DFT results

Crystal, Space group, Functional, Strength per volume of all the infrared lines between 1800 and 2500 cm⁻¹ [km/mol per Å³]
Hf(CN2)2, Fddd, r²SCAN+rVV10, 121.24
Zr(CN2)2, Pbcn, r²SCAN+rVV10, 146.25
MgCN2, R-3m, r²SCAN+rVV10, 54.42